According to RPBE//rev-vdW-DF2, CHCOH* dissociation to CCOH* + H* at the (10$\bar{1}$5) surface of ruthenium (remark: not checked against measurements) has a reaction energy at infinite separation of the adsorbed species of -0.51 eV.

According to optB88-vdW//rev-vdW-DF2, the reaction Al(CH3)2Cl* → Al(CH3)Cl* + CH3* on Al-terminated γ-TiAl(110) (remark: this method puts whole depositions too far uphill) has a reaction energy at infinite separation of the adsorbed species of -0.01 eV.

At the rev-vdW-DF2//r2SCAN+rVV10 level, the reaction Cl* + H* → HCl(g) (recombinative desorption; both atoms leave one Ge atom) with both atoms from the first of two neighbouring top atoms that aren't dimerised (GeH-Cl and GeH-H) on otherwise H-saturated Ge(001)-2×1 with in-plane strain ε∥ = −3.0% (2.41 nm² cell) (remark: not checked against measurements) shows an overall reaction energy, products separated of 1.10 eV, an energy of reaction to the adsorbed products (desorption not included) of 0.91 eV and a desorption energy E$_{des}$ (gaseous product) of 0.19 eV.

According to r2SCAN+rVV10//rev-vdW-DF2, the reaction SiF* + H* → HF* + Si* on Ni/Si-terminated NiSi(010) (axes b < a < c) (remark: not checked against measurements) has a reaction energy at infinite separation of the adsorbed species of 2.03 eV.

At the r2SCAN+rVV10//rev-vdW-DF2 level, cleavage of fluorine from surface-bound SiH$_{3}$F, with SiH$_{3}$ and F both staying adsorbed, on CoSi$_{2}$(111) terminated by silicon (remark: not checked against measurements) shows a reaction energy at infinite separation of the adsorbed species of -0.82 eV.

According to r2SCAN+rVV10//rev-vdW-DF2, the reaction Cu(dmap)2* + O* → Cu(CH3N(CH3)CH2C(CH3)O)(dmap)* + OH* on Cu(111) (dmap: 1-dimethylamino-2-propoxide) (remark: this method puts whole depositions too far uphill) has a reaction energy at infinite separation of the adsorbed species of -0.42 eV.

According to optB88-vdW//r2SCAN+rVV10, the reaction [C6H13S]* + MoO2Cl2 → Cl* + [C6H13S]MoO2Cl at a full inhibitor layer of hexanethiol (bound by HexSH + OH* → C6H13S* + H2O; 4.5 per nm²), less one molecule per cell, on a-Al$_{2}$O$_{3}$ (7.2 OH/nm²) (1.11 nm² cell) (remark: not checked against measurements; one patch of a glass that a learned potential made; the separated products may be too high; the slab has a lower form) has a ΔE, separated reactants → separated products of 0.52 eV.

According to r2SCAN+rVV10, the reaction N-SiCl3* + N2H4 → N-SiCl2(NHNH2)* + HCl (co-reactant's ligand exchange; following N-H* + SiCl4 → N-SiCl3* + HCl; the grafted Si is bonded to one NH of the surface) on NH$_{2}$/NH-terminated β-Si$_{3}$N$_{4}$(0001) (6.0 NH$_{2}$ nm⁻², 6.0 NH nm⁻²) (1.50 nm² cell) (remark: not checked against measurements; other bonds change too) has an energy of reaction between isolated reactants and isolated products of 0.32 eV, an E$_{rxn}$ with the gaseous product still adsorbed, relative to the separated reactants of -0.87 eV and a desorption energy E$_{des}$ (gaseous product) of 1.19 eV.

According to rev-vdW-DF2, splitting of CH$_{3}$CO* into co-products CH$_{3}$* and CO* on the (111) face of rhodium (remark: not checked against measurements) has a reaction energy at infinite separation of the adsorbed species of -0.45 eV.

According to optB88-vdW//rev-vdW-DF2, Ti(NH)I$_{2}$(a) → Ti(NH)I(a) + I(a) on TiN(100)-N/Ti (remark: this method puts whole depositions too far uphill) has a reaction energy at infinite separation of the adsorbed species of 0.79 eV.

At the HSE06-D3(BJ)//r2SCAN+rVV10 level, the reaction N (adatom) + As (top layer) → N (top layer) + As (adatom) (an adatom's exchange into the top layer) on clean arsenic-terminated silicon (001) surface, 2×1 (2.36 nm² cell) (remark: not checked against measurements) shows a reaction energy of -1.05 eV.

According to optB88-vdW//rev-vdW-DF2, splitting of Al(CH$_{3}$)I$_{2}$* into co-products AlI$_{2}$* and CH$_{3}$* on the (111) face of molybdenum (remark: this method puts whole depositions too far uphill) has a reaction energy at infinite separation of the adsorbed species of 0.05 eV.

At the r2SCAN+rVV10//rev-vdW-DF2 level, the reaction CH2* → CH* + H* on Si-terminated ZrSi2(021) (axes c < a < b) (remark: not checked against measurements) shows a reaction energy at infinite separation of the adsorbed species of -0.44 eV.

At the optB88-vdW//rev-vdW-DF2 level, AlHF$_{2}$(a) → AlF$_{2}$(a) + H(a) on CoAl(110)-Al/Co (remark: this method puts whole depositions too far uphill) shows a reaction energy at infinite separation of the adsorbed species of -0.03 eV.

According to rev-vdW-DF2//r2SCAN+rVV10, the etch step (*Si)SiF3 + F2(g) → *SiF + SiF4(g) (F2 breaking the last Si-Si back bond; once the site has reacted with 2 F2) on Si(111) with one F bonded to every outermost Si atom (1.15 nm² cell) (remark: not checked against measurements; an adsorbed atom starts beneath the surface; other bonds change too; the product probably lies well above its usual form) has an E$_{rxn}$, isolated reactants to isolated products of -6.76 eV.

At the RPBE//rev-vdW-DF2 level, WOF$_{4}$(a) → WF$_{4}$(a) + O(a) on the Si-terminated (112) face of the tetragonal polymorph of WSi$_{2}$ (remark: this method puts whole depositions too far uphill; the surface itself rearranges) shows a reaction energy at infinite separation of the adsorbed species of -0.01 eV.

At the RPBE//rev-vdW-DF2 level, the reaction O2* → 2 O* on Ir(111) precovered with 1.9 (MeCp) per nm² (1.61 nm² cell) (remark: not checked against measurements) shows a reaction energy at infinite separation of the adsorbed species of -1.87 eV.

According to rev-vdW-DF2//r2SCAN+rVV10, the etch step *TiF2 + HCl(g) → *TiF2-Cl + H (on 1 O) (HCl splitting its H-Cl bond) on fluorinated rutile TiO2(110), with 5.2 terminal F and 5.2 bridging F per nm² (at a site where one Ti atom starts bonded to O at 1.86, O at 1.90, O at 1.90, O at 2.02, F at 1.97, F at 1.97 Å, 1.15 nm² cell) (remark: not checked against measurements; a surface atom is also pulled from its site; sensitive to the slab's thickness; the surface is metastable, as it has a lower form) has an energy of reaction, separated reactants to product of 0.78 eV.

At the optB88-vdW//r2SCAN+rVV10 level, the reaction [C2H3O2]* + MoF6 → F* + [C2H3O2]MoF5 at a full inhibitor layer of acetic acid (bound by AcOH + OH* → C2H3O2* + H2O; 3.4 per nm²), less one molecule per cell, on a-SiO$_{2}$ (4.1 OH/nm²) (1.45 nm² cell) (remark: not checked against measurements; one patch of a glass that a learned potential made; the slab has a lower form) shows a ΔE$_{rxn}$ (separated reactants → adsorbed products) of -1.09 eV and a ΔE, separated reactants → separated products of 0.05 eV.

At the rev-vdW-DF2 level, *CCHCHCHCHO + *O → *CCHCHCHCO + *OH on Ni(111) (remark: not checked against measurements) shows a reaction energy at infinite separation of the adsorbed species of -0.08 eV.

At the rev-vdW-DF2//r2SCAN+rVV10 level, the etch step SF6(g) → 3 F (each on 1 Ti) + SF3 (on 1 Si) (SF6 breaking its S-F bond) on bare C54-TiSi2(001) (1.57 nm² cell) (remark: not checked against measurements; the surface is metastable, as it has a lower form) shows an energy of reaction, separated reactants to product of -6.92 eV.

According to rev-vdW-DF2 on r2SCAN+rVV10 geometries, the reaction Si-O + H2 → Si-H + H-O of one molecule with one Si-O bond in organosilicate glass (SiCOH) with one methyl group to each Si (modelled as Si22C22O33H66) (at one 1.64 Å bond picked for a low transition state, with the attacked Si bonded to 2 O and 2 C, and the leaving O to 2 Si at an angle of 137° to the bond) (remark: the same calculation in r2SCAN+rVV10 missed its lab check on reaction energies; the glass is a bond-switching model) has an energy of reaction from the separated gas molecule and glass, negative when energetically favored of 1.33 eV.

At the r2SCAN on r2SCAN+rVV10 geometries level, the reaction Zr-O + H2O → Zr-OH + H-O of one molecule with one Zr-O bond in a-Zr$_{2}$Al$_{2}$O$_{7}$ (lowest found in a search over such bonds) (remark: the same calculation in r2SCAN+rVV10 missed its lab check on reaction energies; a learned potential made the glass; the search is unsure in glasses with a metal) shows an energy of reaction from the separated gas molecule and glass, negative when energetically favored of -0.70 eV.

At the rev-vdW-DF2//r2SCAN+rVV10 level, the reaction [C4H9S]* + MoCl5 → Cl* + [C4H9S]MoCl4 at a full inhibitor layer of butanethiol (bound by BuSH + OH* → C4H9S* + H2O; 4.1 per nm²), less one molecule per cell, on a-MoO$_{3}$ surface (4.1 OH nm⁻²) representing the native oxide of molybdenum (1.46 nm² cell) (remark: not checked against measurements; a structure isn't fully relaxed; one patch of a glass that a learned potential made; other bonds change too) shows a ΔE$_{rxn}$ (separated reactants → adsorbed products) of -0.34 eV.

At the r2SCAN+rVV10//rev-vdW-DF2 level, the conversion of cyclo[C(CH$_{2}$CH$_{3}$)(SiH)CHCHCHCH]* to cyclo[C(CH$_{2}$CH$_{3}$)(Si)CHCHCHCH]* + H* over IrSi(011) (Si-terminated, axes chosen so that b < a < c) (remark: not checked against measurements) shows a reaction energy at infinite separation of the adsorbed species of 0.22 eV.

At the HSE06-D3(BJ)//r2SCAN+rVV10 level, the reaction H* + H* → H2(g) (recombinative desorption) at the two atoms of the upper terrace's last dimer (Ge-H and Ge-H) on rebonded SB step model of otherwise clean Si(001)-(2 × 1) (4.73 nm² cell) (remark: not checked against measurements; a structure isn't fully relaxed; the steps were kept buckled, though a level form with spins is lower in some methods) shows an overall reaction energy, products separated of 1.26 eV, an energy of reaction to the adsorbed products (desorption not included) of 1.17 eV and a desorption energy E$_{des}$ (gaseous product) of 0.09 eV.

According to optB88-vdW//r2SCAN+rVV10, the reaction C3H9Si* + H2O → C3H10OSi + H* at a full inhibitor layer of (dimethylamino)trimethylsilane (bound by SiMe3(NMe2) + H* → SiC3H9* + C2H7N; 3.9 per nm²) on a-Ta$_{2}$O$_{5}$ (4.7 OH/nm²) (1.27 nm² cell) (remark: r2SCAN+rVV10 missed its lab check on layers' densities and losses; one patch of a glass that a learned potential made; the slab has a lower form) has a ΔE$_{rxn}$ (separated reactants → adsorbed products) of -0.28 eV, a ΔE, separated reactants → separated products of 0.79 eV and a desorption energy E$_{des}$ of the gas-phase product of 1.07 eV.

At the rev-vdW-DF2 level, the reaction MoO2Cl2* + SiCl3* → MoO2Cl* + SiCl4* on Si-terminated hexagonal MoSi2(10-11) (remark: this method puts whole depositions too far uphill) shows a reaction energy at infinite separation of the adsorbed species of 0.31 eV.

According to r2SCAN+rVV10, the reaction Si (adatom) + Sb (top layer) → Si (top layer) + Sb (adatom) (an adatom's exchange into the top layer) on clean antimony-terminated silicon (001) surface, 2×1 (2.36 nm² cell) (remark: not checked against measurements) has a reaction energy of -0.34 eV and a ΔE to the best-site product found of -0.54 eV.

At the HSE06-D3(BJ)//r2SCAN+rVV10 level, the reaction O-H* + MoO2Br2 → O-MoO2Br* + HBr on hydroxylated monoclinic ZrO2(-111), with 4.5 bridging OH per nm² (1.33 nm² cell) (remark: not checked against measurements) shows a ΔE$_{rxn}$ (separated reactants → adsorbed products) of -2.47 eV, a ΔE, separated reactants → separated products of -2.00 eV and a desorption energy E$_{des}$ of the gas-phase product of 0.47 eV.

According to r2SCAN+rVV10//rev-vdW-DF2, splitting of W(C$_{2}$H$_{4}$)Cl$_{4}$* into co-products WCl$_{4}$* and C$_{2}$H$_{4}$* on the (110) face of tungsten (remark: this method puts whole depositions too far uphill) has a reaction energy at infinite separation of the adsorbed species of -0.49 eV.

According to ωB97M-V//r2SCAN+rVV10, the reaction Ru(tmm)(CO)3 → Ru(tmm)(CO)2* + CO (Ru(tmm)(CO)3 = tricarbonyl(trimethylenemethane)ruthenium) at a full inhibitor layer of bis(dimethylamino)dimethylsilane (bound by SiMe2(NMe2)2 + H* → SiC4H12N* + C2H7N; 1.7 per nm²), less one molecule per cell, on a-HfO$_{2}$ (6.7 OH/nm²) (1.19 nm² cell) (remark: not checked against measurements; one patch of a glass that a learned potential made) has a ΔE$_{rxn}$ (separated reactants → adsorbed products) of -0.32 eV and a ΔE, separated reactants → separated products of 0.15 eV.